Formula  Space group  System  measured  Method  Remark  Result
InAl6P4Sb3  Cm  -  -  DFT-PBEsol  -  polycrystalline shear wave velocity 3.068 km/s; θ_D from elastic constants 350.8 K
Ge3C  P3m1  -  -  PET-MAD-S 1.6 (machine-learned potential)  -  elastic modulus C44 52.06 GPa; VRH Poisson's ratio 0.242; empirically estimated Vickers hardness 8.925 GPa; longitudinal wave speed c_L in a polycrystal 5.569 km/s; polycrystalline shear wave velocity 3.247 km/s; θ_D from elastic constants 416.8 K
MgNiPtZn  F-43m  on the lattice of MgIrPtZn  -  DFT-HSE06  doubtful: the cells may be in different spin or electronic states, so their differences needn't come from the stated change  magnetic moment 0.1 Bohr magnetons per atom
Ba2LaBiO6  C2/m  -4.5% uniaxial strain along [010]  -  DFT-PBEsol  -  ΔE vs. the undeformed cell 14.33 meV per atom; σ (uniaxial, tension positive) -6.134 GPa
Zr6CN5  P-31m  on the lattice of Nb6CN5  -  DFT-PBEsol  -  DOS within ~0.4 eV of E_F 0.280 states/eV per atom
Mg2MnHf3Ir6  Immm  -  -  r²SCAN+rVV10  -  cell volume per atom 16 Å³/atom
In2AlGaSe4  P1  +0.8% biaxial strain in the (001) plane  -  DFT-PBEsol  doubtful  orientationally averaged electronic relative permittivity ε_r,∞ 11.71; long-wavelength index of refraction (isotropic average) 3.422
ilmenite ZnSnO3  -  -  -  rigid-ion Morse (force field)  -  cell volume per atom 11 Å³/atom
monoclinic wolframite-type CuWO4  -  -  CuWO4 (P-1): formation enthalpy -1105 kJ/mol (298 K)  DFT-PBEsol  not the ground state  E_f -1.6 eV atom⁻¹
SnSiO4  I41/a  -  -  LMBJ  -  calculated energy band gap 4.0 eV
Pb3CdSnS5  R3m  -  -  DFT-PBEsol  without LO-TO splitting  highest optical phonon frequency at Γ 241 1/cm
HfTiZnIn  P4mm  -  -  TPSS  -  DOS within ~0.2 eV of E_F 0.938 states/eV per atom; Fermi velocity averaged over the Fermi surface 2.706 10⁵ m/s